First-principles data

Ba2Cd3Al in R-3m
functional: r2SCAN+rVV10
net spin moment: 0.00 μB/atom

LuTiO3 in Pnma
functional: DFT-r2SCAN
E_f: -3.49 eV/atom